Computed values

Compound, Symmetry, Functional, Result
C6H3ClF5N, "P-1, no. 2", r2SCAN+rVV10, minimum H–N interatomic distance 1.04 Å; minimum C–F interatomic distance 1.33 Å; C–C nearest-neighbor distance 1.38 Å; minimum H–Cl interatomic distance 1.97 Å
PdAgZn4, C2/m, DFT (r2SCAN), Zn–Zn nearest-neighbor distance 2.59 Å; minimum Pd–Zn interatomic distance 2.63 Å; minimum Ag–Zn interatomic distance 2.70 Å